Sn₅Ge₇ in P3, Al_Sn defect (next to 1 Ge and 3 Sn), site fraction 1/15 | HSE06 | DOS within ~0.4 eV of E_F 0.115 states/eV per atom
CaIrO4 in P21/c, (010) surface, 7.7 Å film | r2SCAN+D3(BJ)-ATM | E_vac − E_VBM 5.2 eV
hexagonal magnesium diboride(101̄1) surface, 10.6 Å thick layer | optB86b-vdW (remark: doubtful: it includes the strain energy of another functional's geometry) | γ_surf 2.1 J/m2
Pb2SnS2Te in P-3m1, (10-10) surface, 11.1 Å film | SCAN+rVV10 (remark: doubtful: the cell's symmetry or starting geometry may have kept it from a lower structure) | calculated band gap 0.9 eV
CaYS2 in P63/mmc, Zr substituting for Ca, 1 in 8 | PBEsol | energy of substitution 1.5 eV
thortveitite-type lutetium pyrosilicate, Hf_Lu defect, site fraction 1/6 | r2SCAN (remark: doubtful: differences from other cells or methods may come from unequal k-meshes, smearings or other settings) | largest atomic spin magnetic moment 0.341 μ_B
W₃V₂CN₄ in Amm2, P_N defect (site 3 of 4), site fraction 1/20 | BEEF-vdW | DOS within ~0.4 eV of E_F 0.393 states/eV per atom
Mo₅Ta₃ in I4/mmm | vdW-DF2 | DOS within ~0.2 eV of E_F 0.542 states/eV per atom
CdMg₂TeO₆ in R3, neutral Vac_Mg defect (site 2 of 2), supercell size: 40 atoms, reference: pure elements | TM (remark: doubtful: it includes the strain energy of another functional's geometry) | formation enthalpy 9.0 eV
Sn₂ScBa₃O₉ in P3̄m1, Ti_Sn defect, site fraction 1/6 | HSE06 (remark: doubtful: the cells may be in different spin or electronic states, so their differences needn't come from the stated change) | DOS within ~0.4 eV of E_F 0.014 states/eV per atom | net spin magnetic moment per cell 3 μ_B | largest atomic spin magnetic moment 0.754 μ_B
Pb₃Ca₂As₃O₁₂Cl in P6₃/m | r2SCAN | elastic modulus C44 20.86 GPa | Hill-averaged Poisson ratio 0.323 | polycrystalline longitudinal sound velocity 4.160 km s⁻¹ | v_t (polycrystal) 2.126 km s⁻¹ | Debye temperature from elastic constants 285.4 K
Zn₂PtTi₅ in I4/mmm | PBEsol | wavenumber of the lowest-lying optical phonon at the Brillouin zone centre (negative if imaginary) 63.05 1/cm
Sn4PtS10 in P-3m1, Se substituting for S (site 3 of 5), 1 in 30 | HSE06+D3(BJ) | calculated width of the largest electronic gap close to E_F 1.572 eV | calculated energy gap between occupied and unoccupied states 1.572 eV
Al₃CuIr₂Hf₃(101̄0) surface in P6̄2m, 18.6 Å thick layer | r2SCAN | mean distance to the closest neighbouring atom 2.613 angstrom | slab thickness d between the centres of the outermost atoms 17.05 angstrom | shortest interatomic contact 2.496 angstrom
VW3Ir4 in Imm2 | HSE06 (remark: doubtful: the cell and its end members may not have kept one structure) | energy relative to the composition-weighted average of VIr and WIr in their Cmmm forms 21.63 meV/atom
YLi₃As₂(101̄0) surface in P3̄m1, 10.9 Å thick layer | PET-MAD-S 1.6 (machine-learned potential) | γ_surf 1.2 J/m2
In₃CuPd₂La₃ in P31m, neutral Pd_In defect, supercell size: 27 atoms, reference: pure elements | OFR2 (remark: doubtful: it includes the strain energy of another functional's geometry) | formation enthalpy 0.4 eV
La4CoBi2 in I4/mmm, (100) surface, 7.4 Å film | SOGGA | calculated band gap 0.0 eV
InZn₂AgSr(100) surface in Imm2, 8.7 Å thick layer | HISS (remark: doubtful: it includes the strain energy of another functional's geometry) | γ_surf 0.8 J/m2
Ga₃Ag₃Mg(101̄1) surface in R3̄, 12.2 Å thick layer | r2SCAN | work function φ 4.2 eV
LaCaNaF₆ in P3, Hf_La defect, site fraction 1/6 | r2SCAN (remark: doubtful) | net spin magnetic moment per cell 1 μ_B
Zr3IrRhAuZn3 in P3, Fe substituting for Ir, 1 in 6 | r2SCAN+rVV10 | DOS within ~0.4 eV of E_F 0.598 states/eV per atom
Al₄ScY₃(110) surface in P4/mmm, 9.9 Å thick layer | HSE06 (remark: doubtful: it includes the strain energy of another functional's geometry) | γ_surf 1.2 J/m2
Ru₄TiGe₃ in I4/mmm | r2SCAN | DOS within ~0.4 eV of E_F 0.159 states/eV per atom